We ran r2SCAN on Hf substituting for V in Y2V2O7 [Fd-3m] (1 in 8) (remark: doubtful) and found that its substitution energy is -3.04 eV. We ran HSE06 on a neutral H interstitial in Ag7Al [P-1] (24-atom cell) and found that its density of states within about 0.4 eV of the Fermi level is 0.221 states/eV per atom. When the (010) surface of In2Ga2STe5 [Cm] (4.2 Å film) is calculated with HSE06, the calculated band gap is 2.01 eV. We ran HSE06 on a (10-10) slab of CaAg2In (about 8 Å thick (on the ordered crystal's own axes), with Cu for the outermost Ag) and found that its density of states within about 0.2 eV of the Fermi level is 0.347 states/eV per atom. We ran PBEsol on Co4PtNi (110) [Pmm2, No. 25] (8.2 Å film) and found that its density of states within about 0.2 eV of the Fermi level is 1.091 states/eV per atom, its spin polarisation near the Fermi level is -70.47 % and its largest spin moment on one atom is 1.844 μB. When a neutral Sr vacancy in SrNi3Si2 [P63/mmc] (36-atom cell) is calculated with PBEsol, the density of states within about 0.4 eV of the Fermi level is 0.513 states/eV per atom. When ErFe2B2 [I4/mmm] is calculated with PBEsol+DMFT, the largest lasting moment of a d shell in the paramagnet is 0.436 μB, the largest instantaneous moment of a d shell is 1.747 μB and the mass enhancement of the quasiparticles is 1.543. We ran HSE12s on a neutral missing N atom (next to 3 Al and 1 Ga) in GaAl2N2As [P1, No. 1] (24-atom cell) and found that its density of states within about 0.4 eV of the Fermi level is 0.100 states/eV per atom. We ran MS-B86bl on TiTa4NbC6 [P3m1, No. 156] and found that its density of states within about 0.4 eV of the Fermi level is 0.315 states/eV per atom. We ran PBEsol on Pb2CdS3 [Imm2] and found that its volume is 24.3 Å³ per atom. When titanium monotelluride (100) [Pnma, No. 62] (10.1 Å film) is calculated with HSE06, the density of states within about 0.2 eV of the Fermi level is 0.340 states/eV per atom. When a neutral native Cr interstitial in LiSrCrF6 [P312, No. 149] (27-atom cell) is calculated with MS-B86bl, the net spin moment of the cell is 15 μB and the largest spin moment on one atom is 3.612 μB. When the (100) surface of Cr2As [P4/nmm] (10.5 Å film) is calculated with MS0 (remark: doubtful), the density of states within about 0.2 eV of the Fermi level is 0.467 states/eV per atom, the spin polarisation near the Fermi level is -14.95 % and the largest spin moment on one atom is 3.518 μB. We ran r2SCAN+D3(BJ)-ATM on the (100) surface of zircon-type LuVO4 [I41/amd] (3.5 Å film) and found that its electron affinity is 3.59 eV. When In7P2Sb5 [Cm, No. 8] is calculated with vdW-DF2, the calculated gap between filled and empty levels is 0.000 eV. When Sc2NiGa [P4/mmm] is calculated with r2SCAN+rVV10, the volume is 17.0 Å³ per atom.